Crystal & System & Method & Remark & Result \\
\hline
Mo substituting for one Sc atom in the outermost atomic layer of Sc-terminated ScSi(010) & axes c < a < b & BEEF-vdW on rescaled rev-vdW-DF2 geometries & the same calculation in rev-vdW-DF2 missed its lab check on pure metals & substitution energy (Mo taken from solid Mo, Sc returned to solid Sc) 1.72 eV \\
the reaction cyclo[C(CH2CH3)CH2CH2CH2CH]* → cyclo[C(CH2CH3)CH2CH2CHCH]* + H* on Al/Ni-terminated NiAl(110) & - & harmonic transition-state theory on RPBE//rev-vdW-DF2 & - & log10 of the backward rate constant in s⁻¹ (300 °C, per site at unit coverages) 8.8; log10 of the reaction probability per collision from the gas (300 °C) -17.3 \\